1. CaLaPTe (No. 160), (11-20) surface plane, 10.8 Å slab: r2SCAN meta-GGA ionization potential 3.97 eV